Simulation summary

The (001) surface of Zr3Ti2N5 (I4/mmm) (11.1 Å film) was studied in r2SCAN+D3(BJ)-ATM, where its work function equals 1.95 eV.
Within r2SCAN, Ga substituting for Ge (next to 3 S) in Ge5SSe3Te (R3m) (1 in 20) is found to have a substitution energy of -0.30 eV.
Within HSE12, Zr_Ta (next to 7 Mo and 7 Ta) in Mo2Ta3 (R-3m) (site fraction 1/21) is found to have a density of states within about 0.4 eV of the Fermi level of 0.606 states/eV per atom.
Within r2SCAN, Hf3ZnGa3 (C2/m) is found to have a lattice constant a of 10.08 Å, a lattice constant b of 3.960 Å, a lattice constant c of 13.11 Å, a density of 10.87 g/cm³, a mean distance to the nearest neighbour of 2.588 Å and a β of the conventional cell of 109.0 °.